Simulation summary

[HSE] BiLiOTe (#129), elements: Bi and Te: energy of the cheapest swap of Bi and Te = 3.15 eV